First-principles data

rev-vdW-DF2//r2SCAN+rVV10 predicts that the reaction O-MoCl4* + BH3 → O-MoHCl3* + BH2Cl (ligand swap with a co-reactant; following O-H* + MoCl5 → O-MoCl4* + HCl; the grafted Mo is bonded to one O of the surface) on α-cristobalite SiO2(101) with 4.9 Q3 silanols (single Si-OH) per nm² (in-plane supercell area 1.63 nm²) (remark: not checked against measurements) has an activation barrier (from the adsorbed state) of 0.71 eV, a transition-state energy (relative to the separated reactants) of -0.23 eV, a reverse barrier (from the adsorbed products) of 0.43 eV and an overall barrier (largest rise from any state to a later one, desorption included) of 0.94 eV.
HSE06-D3(BJ)//r2SCAN+rVV10 predicts that the etch step (*Si)3SiBr + HBr(g) → (*Si)2SiBr2 + *SiH (HBr breaking the Si-Si back bond) on Si(111), with one H on each top Si atom (1.15 nm² cell) (remark: r2SCAN+rVV10 missed its lab check on barriers; a higher saddle may lie on the way; a lower path may exist; other bonds change too) has an activation barrier (from the adsorbed state) of 2.04 eV, a transition-state energy (relative to the separated reactants) of 1.79 eV and a reverse barrier (from an intermediate) of 1.75 eV.